- Al2NP in R3m, ε = +1.6% along [1-100], all other strain components zero: PET-OMat-S (machine-learned potential) energy relative to the unstrained cell 2.288 meV/atom, uniaxial stress, positive in tension 2.868 GPa
- K2NiF4-type HfSr2O4, ε = +2% along [100], all other strain components zero: DFT-PBE energy relative to the unstrained cell 4.363 meV/atom, uniaxial stress, positive in tension 4.620 GPa
- Cd3S2Se in P-3m1, (10-10)-plane biaxial strain: +1.5%: PET-OMat-S (machine-learned potential) energy relative to the unstrained cell 3.389 meV/atom, mean in-plane stress, positive in tension 1.626 GPa
- Sc2GeHfO7 in Cm, +2% biaxial strain in the (001) plane, other dimensions held: DFT-r2SCAN energy relative to the unstrained cell 10.16 meV/atom, mean in-plane stress, positive in tension 6.242 GPa
- Hf6CN3 in Pm, (100)-plane biaxial strain: -1.5%: DFT-r2SCAN (remark: doubtful) energy relative to the unstrained cell 10.72 meV/atom
- CuPt-ordered Ga0.5Al0.5As in R3m, uniaxial strain ∥ [0001]: +3.6%: DFT-PBE energy relative to the unstrained cell 11.01 meV/atom, uniaxial stress, positive in tension 4.164 GPa
- SnGeSc4Te8 in C222, +1% biaxial strain in the (001) plane: DFT-PBE energy relative to the unstrained cell 1.423 meV/atom, mean in-plane stress, positive in tension 0.787 GPa
- Si4GeC3 in P-43m, uniaxial strain ∥ [111]: +2%: DFT-PBE energy relative to the unstrained cell 4.785 meV/atom, uniaxial stress, positive in tension 6.054 GPa
- NiFe in R-3m, +0.5% uniaxial strain along [0001]: EAM (force field) energy relative to the unstrained cell 0.231 meV/atom, uniaxial stress, positive in tension 1.301 GPa
- ordered Sn0.25Si0.75O2 in Cmmm, uniaxial strain ∥ [100]: -1.2%: PET-MAD-S 1.6 (machine-learned potential) energy relative to the unstrained cell 2.028 meV/atom, uniaxial stress, positive in tension -6.189 GPa
- indium metaphosphate in Cc, (001)-plane biaxial strain: -1%: DFT-r2SCAN energy relative to the unstrained cell 1.341 meV/atom, mean in-plane stress, positive in tension -1.272 GPa
- ZrTi3O8 in C222, -1.2% biaxial strain in the (100) plane: GFN1-xTB (tight binding) energy relative to the unstrained cell 1.898 meV/atom, mean in-plane stress, positive in tension -2.369 GPa
- α-gallia in R-3c, (11-20)-plane biaxial strain: -0.5%: DFT-PBE energy relative to the unstrained cell 0.634 meV/atom, mean in-plane stress, positive in tension -1.744 GPa
- Cd3ZnSe4 in Pm, +2.4% uniaxial strain along [100]: PET-OMAD-S (machine-learned potential) energy relative to the unstrained cell 3.314 meV/atom, uniaxial stress, positive in tension 1.670 GPa
- silicon dicarbide in P-3m1, +1% (0001) biaxial strain, out-of-plane dimension fixed: PET-OMAD-S (machine-learned potential) energy relative to the unstrained cell 3.108 meV/atom, mean in-plane stress, positive in tension 5.460 GPa
- TiSiO4 in F-43m, +0.75% biaxial strain in the (001) plane: LDA+U energy relative to the unstrained cell 0.570 meV/atom, mean in-plane stress, positive in tension 0.584 GPa
- Sn2CdAu in P-3m1, (10-10)-plane biaxial strain: +3%: PET-OMat-S (machine-learned potential) energy relative to the unstrained cell 7.789 meV/atom, mean in-plane stress, positive in tension 1.522 GPa
- Co6MoNb in P-6m2, ε = -2.25% along [0001], all other strain components zero: PET-OMat-S (machine-learned potential) energy relative to the unstrained cell 8.174 meV/atom, uniaxial stress, positive in tension -10.22 GPa
- ordered Sc0.25In0.5Ga0.25N in Cm, (001)-plane biaxial strain: -0.5%: SevenNet-0 (machine-learned potential) energy relative to the unstrained cell 0.454 meV/atom, mean in-plane stress, positive in tension -1.003 GPa
- SiCl3 in C2/m, [010]–[100] shear strain: +6.75%: DFT (LDA) energy relative to the unstrained cell 2.976 meV/atom, shear stress 0.554 GPa
- NaBaZrBiO6 in P4/nmm, -1% uniaxial strain along [110]: DFT-PBE energy relative to the unstrained cell 1.270 meV/atom, uniaxial stress, positive in tension -2.546 GPa
- Pb2ScSbO6 in Fm-3m, (111)-plane biaxial strain: -0.5%: DFT-PBE (remark: doubtful: the cells may differ in a second way, such as a distortion that only some of them made, so their differences needn't come from the stated change) energy relative to the unstrained cell -0.587 meV/atom, mean in-plane stress, positive in tension -1.115 GPa
- β-YDS, uniaxial strain ∥ [010]: +0.5%: DFT-PBE energy relative to the unstrained cell 0.124 meV/atom, uniaxial stress, positive in tension 0.564 GPa
- Al2Au2Th in P4/nmm, (110)-plane biaxial strain: +1.5%: PET-OMat-S (machine-learned potential) energy relative to the unstrained cell 4.777 meV/atom, mean in-plane stress, positive in tension 2.493 GPa
- α-rhodium sesquioxide, +3% (0001) biaxial strain, out-of-plane dimension fixed: PET-OMat-S (machine-learned potential) energy relative to the unstrained cell 28.43 meV/atom, mean in-plane stress, positive in tension 13.04 GPa
- tungsten disulphide, 2D form, uniaxially strained by +1.5% along a shortest lattice vector: GFN1-xTB (tight binding) energy relative to the unstrained cell 2.237 meV/atom, uniaxial stress, positive in tension 1.578 N/m
- NbScBa2O6 in P4/mmm, uniaxial strain ∥ [110]: +1%: SevenNet-0 (machine-learned potential) energy relative to the unstrained cell 0.963 meV/atom, uniaxial stress, positive in tension 2.125 GPa
- Lu2TaNbO8 in P2, -2.4% biaxial strain in the (010) plane: MACE-MPA-0 (machine-learned potential) energy relative to the unstrained cell 13.50 meV/atom, mean in-plane stress, positive in tension -7.285 GPa
- InMo4Se8 in F-43m, uniaxial strain ∥ [110]: -1.5%: PET-OMat-S (machine-learned potential) energy relative to the unstrained cell 1.551 meV/atom, uniaxial stress, positive in tension -1.467 GPa
- AgZr5Sb3 in P63/mcm, uniaxial strain ∥ [11-20]: -1.6%: PET-OMat-S (machine-learned potential) energy relative to the unstrained cell 2.848 meV/atom, uniaxial stress, positive in tension -2.725 GPa
- ferroelectric LiNbO3 in R3c, +2.25% shear strain between [1-100] and [0001]: PET-MAD-S 1.6 (machine-learned potential) energy relative to the unstrained cell 1.006 meV/atom, shear stress 1.298 GPa
- WSe2, sheet, +2% biaxial strain in its plane: Stillinger-Weber (force field) energy relative to the unstrained cell 11.64 meV/atom, mean in-plane stress, positive in tension 2.873 N/m